Simulation summary

low-cristobalite SiO2 (101) facet carrying trimethylsilyloxy groups at 2.4/nm² and OH at 2.4/nm², C atom (in a molecule with no bond to the surface; bonded to 3 H and C; C-C 1.54 Å; one of 5 alike) of intact adsorbed 2,2,6,6-tetramethyl-3,5-heptanedione (enol), adsorption density 0.61 nm⁻²; PBEsol ΔSCF on r2SCAN+rVV10 geometries (remark: its lab check passed, but had no case like this; one of several forms of this termination); core-level C 1s binding energy (from the vacuum level of the adsorbate-free surface, calibrated to one measured line) 290.13 eV
clean (111) facet of bixbyite-structured In2O3, C atom (bonded to 3 H and N; one of 2 alike) of intact adsorbed SiMe3(NMe2), adsorption density 0.56 nm⁻²; PBEsol ΔSCF on r2SCAN+rVV10 geometries (remark: its lab check passed, but had no case like this); core-level C 1s binding energy (from the vacuum level of the adsorbate-free surface, calibrated to one measured line) 291.31 eV
Ge(100)-(2×1), with one OH and one H on each dimer, and every OH on the same side of the row, C atom (in C2H6In; bonded to 3 H and In; one of 2 alike) of the adsorbed product of the step O-H* + InMe3 → O-InMe2* + CH4, coverage 0.78 per nm²; HSE06 ΔSCF on r2SCAN+rVV10 geometries (remark: its lab check passed, but had no case like this; the product may have lower forms); core-level C 1s binding energy (from the vacuum level of the adsorbate-free surface, calibrated to one measured line) 288.44 eV
bare 4H-SiC(11-20), surface C atom (bonded to H and 3 Si; level with the adsorbate-free surface's top heavy atom) beside reacted EtSH (split into C2H5S (on Si) and H (on C)), coverage 0.93 per nm²; HSE06 ΔSCF on r2SCAN+rVV10 geometries (remark: its lab check passed, but had no case like this; other products may be lower); core-level C 1s binding energy (from the vacuum level of the adsorbate-free surface, calibrated to one measured line) 288.60 eV; core-level C 1s binding-energy shift (relative to the substrate's own line) 0.70 eV
clean (001) face of TiSi2 in the C54 structure, C atom (bonded to N and 3 C) of intact adsorbed Ta(NtBu)(NEt2)3, adsorption density 0.64 nm⁻²; r2SCAN ΔSCF on r2SCAN+rVV10 geometries (remark: its lab check passed, but had no case like this; the thin slab distorts; the surface is metastable, as it has a lower form; partly dissociated, with a bond stretched by over 18%; at best metastable, as a reacted form is lower; a bond of the surface opens); core-level C 1s binding energy (from the Fermi level, calibrated to one measured line) 286.56 eV
TaN(100) (cubic, clean, distorted), C atom (bonded to N and 5 Ta of the surface) of reacted CF (split into C (on N and Ta) and F (on Ta)), adsorption density 0.65 nm⁻²; PBEsol ΔSCF on r2SCAN+rVV10 geometries (remark: its lab check passed, but had no case like this; the thin slab distorts; the surface is metastable, as it has a lower form; the slab is probably too thin, so it may be 0.4 eV off; other products may be lower); core-level C 1s binding energy (from the Fermi level, calibrated to one measured line) 284.40 eV
pristine cobalt (0001) substrate, C atom (bonded to H, 2 C and Ru; one of 5 alike) of intact adsorbed RuCp2, adsorption density 1.19 nm⁻²; RPBE ΔSCF on r2SCAN+rVV10 geometries (remark: its lab check passed, but had no case like this; partly dissociated, with a bond stretched by over 18%; at best metastable, as a reacted form is lower); core-level C 1s binding energy (from the Fermi level, calibrated to one measured line) 284.67 eV
O-covered Pt(111) (0.25 ML, fcc sites, 2×2), C atom (in C5H5; bonded to H and 2 C, and to Pt of the surface; one of 3 alike) of the adsorbed product of the step RuCp2 → Ru(C5H5)* + C5H5*, adsorption density 0.94 nm⁻²; r2SCAN ΔSCF on r2SCAN+rVV10 geometries (remark: its lab check passed, but had no case like this; the program warned about the relaxation's electronic state; the product may have lower forms); core-level C 1s binding energy (from the Fermi level, calibrated to one measured line) 283.71 eV
(-111)-oriented monoclinic ZrO2 after surface hydroxylation (4.5 × 10¹⁴ OH/cm² in bridging sites), C atom (bonded to 2 H, N and C) of intact adsorbed BuNH2, adsorption density 0.75 nm⁻²; HSE06 ΔSCF on r2SCAN+rVV10 geometries (remark: its lab check passed, but had no case like this; a bond of the surface opens); core-level C 1s binding energy (from the vacuum level of the adsorbate-free surface, calibrated to one measured line) 290.57 eV
bare (100)-oriented silicon surface with asymmetric dimers in a primitive (2×2) pattern, C atom (bonded to 2 H, N and C; C-N 1.50 Å, C-C 1.52 Å; one of 2 alike) of intact adsorbed Hf(NEtMe)4, adsorption density 0.42 nm⁻²; r2SCAN ΔSCF on r2SCAN+rVV10 geometries (remark: its lab check passed, but had no case like this); core-level C 1s binding energy (from the vacuum level of the adsorbate-free surface, calibrated to one measured line) 290.91 eV
pristine tungsten (110) substrate, C atom (bonded to 3 H and Si; one of 3 alike) of intact adsorbed SiMe3(NEt2), adsorption density 0.88 nm⁻²; PBEsol ΔSCF on r2SCAN+rVV10 geometries (remark: its lab check passed, but had no case like this); core-level C 1s binding energy (from the Fermi level, calibrated to one measured line) 284.13 eV
pristine molybdenum (110) substrate, C atom (bonded to H, 2 C and Mo, and to Mo of the surface; one of 2 alike) of intact adsorbed Mo(C6H6)2, adsorption density 0.89 nm⁻²; PBEsol ΔSCF on r2SCAN+rVV10 geometries (remark: its lab check passed, but had no case like this; partly dissociated, with a bond stretched by over 18%); core-level C 1s binding energy (from the Fermi level, calibrated to one measured line) 284.48 eV